Calculated properties

Q: What does hybrid DFT (HSE06) give for an O-vacancy–2H complex near the interface of an orthorhombic HfO₂(100) layer on amorphous SiO₂ (0.3 Å from interface 1, on the orthorhombic HfO₂ side) (remark: one site in one model; includes a wider rearrangement of the stack; the passivant doesn't stay bonded at the defect; its depth differs with its charge; not checked against measurements)?
A: The binding energy (positive if bound) relative to 2 separate atoms of interstitial H 6.4 Å into the amorphous SiO2 (Fermi level at the VBM of orthorhombic HfO2) is 1.51 eV.